First-principles data

* trigonal ZrReSeTe3 (P3m1): LDA+SOC density of states within about 0.2 eV of the Fermi level 0.601 states/eV per atom